Computed values

- rhombohedral GeBi2Te4 (space group R-3m, No. 166), Si dopant on a Bi site (SiBi), 1 in 8: r2SCAN+rVV10 lattice constant a 4.287 Å, lattice constant c 41.74 Å, mean distance from the doped site to its 6 nearest neighbours 2.993 Å, change in volume per atom -2.738 %
- rhombohedral Sr3Ni3Ga4 (space group R3m, No. 160), (11-20) surface, 20.5 Å film: GGA-PBEsol work function 3.03 eV